DFT results

[hybrid DFT (HSE06)] tetragonal MgSe₂Zn (P4̄m2, #115), P-for-Se substitution (PSe), an ordered alloy: distance from the P atom to its nearest neighbour, Zn (charge 0) = 2.34 Å, displacement of the P atom from the lattice site (charge 0) = 0.13 Å